DFT results

When Ni2CuSb in Fm-3m is calculated with BEEF-vdW, the E_f is -0.10 eV per atom.

When BAl3AsSb3 in No. 160 is calculated with PET-OMAD-S (machine-learned potential), the E_f is 0.05 eV per atom.

We ran HSE on TaIr in Cmcm and found that its E_f is -0.77 eV per atom.

We ran r2SCAN+D3(BJ)-ATM on ScAg2CsP2O8 in No. 164 and found that its E_f is -2.27 eV per atom.

We ran BEEF-vdW on ScMgNO in No. 51 and found that its E_f is -2.22 eV per atom.

We ran optB86b-vdW on the silver nickel vanadium sulfide AgNi2VS4 in No. 111 (remark: doubtful: it includes the strain energy of another functional's geometry) and found that its E_f is -0.61 eV per atom.

When In2Ga2N3As in No. 8 is calculated with HSE, the E_f is 0.10 eV per atom.

When SnCd2GeAs4 in No. 82 is calculated with TM, the E_f is -0.04 eV per atom.

When the potassium lithium zinc oxide KLiZnO2 in No. 156 is calculated with WC, the E_f is -1.60 eV per atom.

When Lu2BiSbO6 in R3 is calculated with GAM (remark: doubtful: it includes the strain energy of another functional's geometry), the E_f is -2.11 eV per atom.

When C15 Bi2Rb is calculated with WC, the E_f is -0.31 eV per atom.

When CsHSe in No. 40 is calculated with r²SCAN, the E_f is -0.84 eV per atom. Measurements on CsHSe (Pm-3m) find a formation enthalpy of -36.7 kcal/mol (298 K).